Calculated properties

| Formula | Space group | Case | Method | Electron affinity (EA) [eV] |
|---|---|---|---|---|
| Ge6SnTe8 | R-3 | sheet, 1 layer | HSE | 4.9 |